Simulation summary

Q: What does rev-vdW-DF2//r²SCAN+rVV10 give for Hf(NMe2)4 adsorbed on hydroxylated monoclinic HfO2(-111), with 2.3 terminal OH and 2.3 bridging OH per nm² (coverage 0.76 per nm², reacted: split into HfC6H18N3 (on Hf and O) and C2H7N (with H from the surface, unbound), 1 Hf-N bond opened) (remark: not checked against measurements; other products may be lower)?
A: The energy of reactive adsorption from the gas phase, negative for exothermic adsorption is -3.38 eV.

Task: estimate the HSE06-D3//r²SCAN+rVV10 result for AlMe2Cl adsorbed on Si0.5Ge0.5(100)-(2×1), with one Cl on each dimer atom (coverage 0.82 per nm², reacted: split into AlCH3Cl2 (with Cl from the surface, on Cl) and CH3 (on Si), 1 Al-C bond opened) (remark: not checked against measurements; one random arrangement of the alloy; counts from the monomer, though the vapour can be largely dimers; other products may be lower).
Answer: energy of reactive adsorption from the gas phase, negative for exothermic adsorption -1.53 eV